* LuScP2 (R-3m, #166): PBEsol+SOC theoretical band-gap energy 0.00 eV
* SrSe2 (Pnma): HSE06 hybrid DFT (remark: doubtful: the k-mesh, or the interpolation on it, may be too coarse) theoretical band-gap energy 0.60 eV